First-principles data

PdSnS$_{4}$ [C2/m] by r2SCAN+D3(BJ) => unit-cell edge length a 11.25 angstrom, lattice parameter b 3.603 angstrom, c-axis length 6.184 angstrom, ρ$_{calc}$ 4.764 g/cc, average distance from each atom to its closest neighbor 2.425 angstrom, angle β between the conventional lattice vectors a and c 100.7 deg
SrAuP [Cmcm] by r²SCAN => unit-cell edge length a 4.347 angstrom, lattice parameter b 7.523 angstrom, c-axis length 8.490 angstrom, ρ$_{calc}$ 7.550 g/cc, average distance from each atom to its closest neighbor 2.767 angstrom, average nearest-neighbor distance around Sr (CN = 12) 3.286 angstrom
As$_{2}$SSe$_{2}$ [R$\bar{3}$m], -1.5% (0001) biaxial strain by rev-vdW-DF2 => unit-cell edge length a 3.695 angstrom, c-axis length 27.90 angstrom, ρ$_{calc}$ 5.132 g/cc, average distance from each atom to its closest neighbor 2.633 angstrom, shortest Se–X distance (X in the first shell) 2.615 angstrom, longest Se–neighbour distance in the first coordination sphere 2.615 angstrom
ordered Sn$_{0.5}$Ge$_{0.5}$Se$_{2}$ [I$\bar{4}$] by r²SCAN => unit-cell edge length a 6.051 angstrom, c-axis length 9.953 angstrom, ρ$_{calc}$ 4.622 g/cc, average distance from each atom to its closest neighbor 2.397 angstrom
YMoN$_{3}$ [Ama2], +1.5% (010) biaxial strain by r²SCAN => unit-cell edge length a 3.797 angstrom, lattice parameter b 14.25 angstrom, c-axis length 5.487 angstrom, ρ$_{calc}$ 5.076 g/cc, average distance from each atom to its closest neighbor 1.949 angstrom, shortest N–X distance (X in the first shell) 1.780 angstrom
B$_{4}$P$_{3}$N [Imm2], +1% (010) biaxial strain by r2SCAN+rVV10 => unit-cell edge length a 6.151 angstrom, lattice parameter b 7.374 angstrom, c-axis length 5.287 angstrom, ρ$_{calc}$ 2.079 g/cc, average distance from each atom to its closest neighbor 1.653 angstrom, shortest B–X distance (X in the first shell) 1.477 angstrom
ε-W$_{2}$C by r²SCAN => unit-cell edge length a 5.230 angstrom, c-axis length 4.737 angstrom, ρ$_{calc}$ 16.86 g/cc, average distance from each atom to its closest neighbor 2.101 angstrom [measured: a = 5.184, c = 4.721 Å (ε-Fe2N type, powder, quenched from 2370-2670 K, neutron diffraction); W2C (β): density 17.2 g/cm³]
HfNbF$_{6}$ [Fm$\bar{3}$m] by r²SCAN (remark: doubtful: a missing or small moment may come from starting with too little spin, or none) => unit-cell edge length a 8.307 angstrom, ρ$_{calc}$ 4.465 g/cc, average distance from each atom to its closest neighbor 2.037 angstrom